Calculations on an ordered monolayer of the carboxylic acid C9H18O2 (R-COOH → RCOO* + H*, R = octyl, H* on a surface anion) on bare monoclinic WO3(001) (1.84 molecules per nm², 1 per cell) with BEEF-vdW on rev-vdW-DF2 geometries (remark: this kind of calculation missed its lab check; such changes were mostly too negative; protons moved, so the layer isn't quite the equation's product) yield a ΔWF upon coating (vacuum-level offset, band bending not included) of -1.28 eV.
With optB88-vdW on rev-vdW-DF2 geometries, we obtain for an ordered monolayer of the thiol C4H10S (R-SH → RS* + ½ H2, R = butyl) on bare (100)-oriented TiN surface (molecules packed at 3.2 per nm², 2 to a cell) (remark: this kind of calculation missed its lab check; such changes were mostly too negative; noisy by about 0.05 eV) a ΔΦ of 0.81 eV.
With optB88-vdW on rev-vdW-DF2 geometries, we obtain for an ordered monolayer of the alcohol C4H10O (R-OH → RO* + ½ H2, R = butyl) on bare (0001)-oriented cobalt surface (molecules packed at 3.81 per nm², 1 to a cell) (remark: this kind of calculation missed its lab check; such changes were mostly too negative; noisy by about 0.05 eV) a ΔΦ of -1.81 eV.
With r2SCAN+rVV10 on rev-vdW-DF2 geometries, we obtain for an ordered monolayer of the alkyne C20H38 (R-C≡CH → RCC* + ½ H2, R = octadecyl) on bare (110)-oriented tungsten surface (molecules packed at 4.04 per nm², 2 to a cell) (remark: this kind of calculation missed its lab check; such changes were mostly too negative) a ΔΦ of -1.24 eV.
With optB88-vdW on rev-vdW-DF2 geometries, we obtain for an ordered monolayer of the phosphonic acid C4H11O3P (R-PO(OH)2 → RPO3H* + ½ H2, R = butyl) on bare (100)-oriented copper surface (molecules packed at 4.51 per nm², 2 to a cell) (remark: this kind of calculation missed its lab check; such changes were mostly too negative; noisy by about 0.05 eV) a ΔΦ of -0.91 eV.
Calculations on an ordered monolayer of the phosphonic acid C8H19O3P (R-PO(OH)2 → RPO3H* + H*, R = octyl, H* on a surface anion) on bare wurtzite ZnO(10-10) (molecules packed at 2.98 per nm², 1 to a cell) with optB88-vdW on rev-vdW-DF2 geometries (remark: this kind of calculation missed its lab check; such changes were mostly too negative) yield a ΔWF upon coating (vacuum-level offset, band bending not included) of -0.61 eV.
Calculations on an ordered monolayer of the aminosilane C16H21NSi (O-H* + R-SiMe2(NMe2) → O-SiMe2R* + HNMe2, R = biphenyl-4-yl) on surface-hydroxylated alpha-Al2O3(0001) with bridged OH groups at an areal density of 15.3 nm⁻² (molecules packed at 2.04 per nm², 2 to a cell) with BEEF-vdW on rev-vdW-DF2 geometries (remark: this kind of calculation missed its lab check; such changes were mostly too negative) yield a ΔWF upon coating (vacuum-level offset, band bending not included) of 0.51 eV.
With rev-vdW-DF2, we obtain for an ordered monolayer of the carboxylic acid C7H6O2 (R-COOH → RCOO* + H*, R = phenyl, H* on a surface anion) on bare anatase TiO2(101) (3.45 molecules per nm², 2 per cell) (remark: this kind of calculation missed its lab check; such changes were mostly too negative) a ΔWF upon coating (vacuum-level offset, band bending not included) of -1.54 eV.
Calculations on an ordered monolayer of the phosphonic acid C6H6F9O3P (R-PO(OH)2 → RPO3H* + H*, R = 1H,1H,2H,2H-perfluorohexyl, H* on a surface anion) on (-111) face of bare monoclinic HfO2 (molecules packed at 3.44 per nm², 3 to a cell) with r2SCAN+rVV10 on rev-vdW-DF2 geometries (remark: this kind of calculation missed its lab check; such changes were mostly too negative) yield a ΔWF upon coating (vacuum-level offset, band bending not included) of 0.12 eV.
With BEEF-vdW on rev-vdW-DF2 geometries, we obtain for an ordered monolayer of the carboxylic acid C3H6O2 (R-COOH → RCOO* + ½ H2, R = ethyl) on bare (110)-oriented molybdenum surface (molecules packed at 3.58 per nm², 1 to a cell) (remark: this kind of calculation missed its lab check; such changes were mostly too negative; a carboxylate has bent over, and binds through its carbon too) a ΔΦ of -0.76 eV.
With BEEF-vdW on rev-vdW-DF2 geometries, we obtain for an ordered monolayer of the aminosilane C14H16F17NSi (O-H* + R-SiMe2(NMe2) → O-SiMe2R* + HNMe2, R = 1H,1H,2H,2H-perfluorodecyl) on α-quartz SiO2(0001) slab with a geminal hydroxyl coverage of 9.7 OH/nm² (molecules packed at 2.44 per nm², 2 to a cell) (remark: this kind of calculation missed its lab check; such changes were mostly too negative) a ΔWF upon coating (vacuum-level offset, band bending not included) of -0.14 eV.
With BEEF-vdW on rev-vdW-DF2 geometries, we obtain for an ordered monolayer of the silanetriol C11H26O3Si (O-H* + R-Si(OH)3 → O-Si(OH)2R* + H2O, R = undecyl) on β-Si3N4(0001) with OH at 6.0 × 10¹⁴ cm⁻² and NH at 6.0 × 10¹⁴ cm⁻² (molecules packed at 2 per nm², 1 to a cell) (remark: this kind of calculation missed its lab check; such changes were mostly too negative; the silanes aren't cross-linked) a ΔWF upon coating (vacuum-level offset, band bending not included) of -0.25 eV.
Calculations on an ordered monolayer of the thiol C2H6S (R-SH → RS* + ½ H2, R = ethyl) on bare (111)-oriented gold surface (molecules packed at 3.92 per nm², 2 to a cell) with optB88-vdW on rev-vdW-DF2 geometries (remark: this kind of calculation missed its lab check; without the metal adatoms that real thiolates bind; such changes were mostly too negative; noisy by about 0.05 eV; without the herringbone reconstruction) yield a ΔΦ of -1.34 eV.
With rev-vdW-DF2, we obtain for an ordered monolayer of the alcohol C8H18O (R-OH → RO* + ½ H2, R = octyl) on bare (0001)-oriented ruthenium surface (molecules packed at 5.29 per nm², 1 to a cell) (remark: this kind of calculation missed its lab check; such changes were mostly too negative) a ΔΦ of -2.20 eV.
Calculations on an ordered monolayer of the alkene C8H8 (Si-H* + R-CH=CH2 → Si-CH2CH2R*, R = phenyl) on Si(111), with one H on each top Si atom (5.21 molecules per nm², 2 per cell) with optB88-vdW on rev-vdW-DF2 geometries (remark: this kind of calculation missed its lab check; such changes were mostly too negative) yield a ΔWF upon coating (vacuum-level offset, band bending not included) of -0.72 eV.
With rev-vdW-DF2, we obtain for an ordered monolayer of the phosphonic acid C11H25O3P (R-PO(OH)2 → RPO3H* + H*, R = undecyl, H* on a surface anion) on (-111) face of bare monoclinic ZrO2 (molecules packed at 2.25 per nm², 1 to a cell) (remark: this kind of calculation missed its lab check; such changes were mostly too negative; protons moved, so the layer isn't quite the equation's product) a ΔWF upon coating (vacuum-level offset, band bending not included) of -1.08 eV.
Calculations on an ordered monolayer of the sulfonic acid C8H18O3S (R-SO3H → RSO3* + H*, R = octyl, H* on a surface anion) on bare Cu2O(111) (4.84 molecules per nm², 3 per cell) with r2SCAN+rVV10 on rev-vdW-DF2 geometries (remark: this kind of calculation missed its lab check; such changes were mostly too negative; a non-stoichiometric surface may be more stable; not every molecule is bonded to the surface; protons moved, so the layer isn't quite the equation's product; includes a rearrangement of the surface) yield a ΔWF upon coating (vacuum-level offset, band bending not included) of -0.64 eV.